Calculated properties

[r2SCAN+SOC] B2 RuV, (110) facet, 8.4 Å film: work function = 4.69 eV
[DFT-PBEsol] RhZnSn in F-43m, (110) surface, 8.6 Å film: average DOS within approximately ±0.2 eV of the Fermi level = 0.511 states/eV per atom
[DFT-r2SCAN] trigonal WNbTiN3 in #156, neutral Ti antisite on the W site, 24-atom cell, from the pure elements: defect formation enthalpy ΔHf = -3.06 eV
[DFT-r2SCAN] monoclinic Zn2Hg2CdTe5 in #5, (100) facet, 10.0 Å film: specific surface energy = 0.42 J/m^2
[DFT-r2SCAN] tetragonal FeNb4P in #124, Mo dopant on a Nb site, 1 in 16: a-axis lattice constant = 6.071 Å, lattice parameter c = 5.081 Å, average bond length at the dopant site (15 nearest neighbors) = 2.976 Å, change in average atomic volume = -0.719 %
[N12] AuAlTe2 in I-42d: atomic volume = 29.5 Å^3/atom
[TASK] CuAl2O4 in Fd-3m: average DOS within approximately ±0.4 eV of the Fermi level = 0.430 states/eV per atom, spin polarisation near the Fermi level = -98.05 %, highest spin moment of any atom = 0.676 Bohr magnetons
[PBEsol+DMFT] monoclinic Co2Ir3Ru2 in #12, (100) facet, 8.7 Å film: maximum long-time d-shell magnetic moment in the paramagnetic phase = 1.241 Bohr magnetons, largest instantaneous d-shell magnetic moment = 1.792 Bohr magnetons, QP mass enhancement = 1.987
[SevenNet-0 (machine-learned potential)] tetragonal PtCs2F4Cl2 in #139, (100) facet, 13.9 Å film: specific surface energy = 0.14 J/m^2
[MS-PBEl] Hf3PtS4Te4 in P2/m, sheet, 2 layers: average DOS within approximately ±0.2 eV of the Fermi level = 0.274 states/eV per atom
[DFT-r2SCAN] tetragonal HgLi2Br4 in #82: bulk modulus B0 = 14 GPa
[DFT-PBEsol] orthorhombic Al12NiRu in #38, neutral Al vacancy defect (next to 10 Al and 1 Ru), 42-atom cell, from the pure elements: defect formation enthalpy ΔHf = -0.02 eV